{"compound": "an O vacancy near the interface of amorphous HfO2 on amorphous InGaZnO4", "system": "0.1 Å into the amorphous InGaZnO4 from interface 2, total charge 0, reaction: the O vacancy + H2 → 2 H on its cations", "method": "DFT-HSE06", "remark": "one path at one site in one model; not checked against measurements", "energy of the final state with respect to the neutral site plus free H2 [eV]": 0.47}